Calculated properties

Calculations on the W2MoVO8 (010) surface [No. 65] (6.8 Å slab) with PBEsol yield a specific surface energy of 1.10 J/m².